Computed values

Calculations on Pt7 Ti1 [I4/mmm, tetragonal] with GGA-PBEsol yield a density of states within about 0.2 eV of the Fermi level of 0.923 states/eV per atom.
Calculations on C1 Se2 [P4₂/mnm, tetragonal] with r2SCAN+D3(BJ) (remark: doubtful) yield a hole mass (harmonic mean over directions) of 1.123 m_e.